Calculated properties

formula, space group, system, method, formation energy E_f [eV]
ordered Mg0.5Cd0.5Se, #115, "neutral Se vacancy (VSe), Se-rich conditions", r2SCAN+rVV10, 3.4
Ba3PdCd3, #12, "neutral Cd vacancy (VCd), Cd-rich conditions", r2SCAN, 0.8
orthorhombic gadolinium nickelate, -, "neutral O vacancy (VO), O-rich conditions", r2SCAN, 2.6
AZTS, #82, "neutral Ag vacancy (VAg), Ag-rich conditions", r2SCAN, 1.0
CuNi3O6, Cmmm, "neutral O vacancy, O-rich", r2SCAN, 1.6
Ba2MoO4, #139, "neutral O vacancy (VO), O-rich conditions", r2SCAN, 5.4
Ag2HgGeTeSe3, #8, "neutral Ag vacancy (VAg), Ag-rich conditions", r2SCAN+rVV10, 0.3
Eu2AuPb, #123, "neutral Au vacancy (VAu), Au-rich conditions", r2SCAN, 1.7
ferrous aluminate, #141, "neutral Al vacancy (VAl), Al-rich conditions", r2SCAN, 3.0
LiNbO3-type ZnSnO3, R3c, "neutral O vacancy, O-rich", HSE06, 4.1
magnesium gallium selenide, #82, "neutral Ga vacancy (VGa), Ga-rich conditions", r2SCAN+rVV10, 3.8
Li2TiN2, P-3m1, "neutral N vacancy, N-rich", r2SCAN, 3.1
AgZnInTe3, #8, "neutral Zn vacancy (VZn), Zn-rich conditions", r2SCAN, 1.4
MoPdSi, #62, "neutral Pd vacancy (VPd), Pd-rich conditions", r2SCAN, 1.6
Cr4ZnGaC2, #187, "neutral Ga vacancy (VGa), Ga-rich conditions", r2SCAN, 2.1
Ga2GeS, #122, "neutral S vacancy (VS), S-rich conditions", r2SCAN+rVV10, 3.6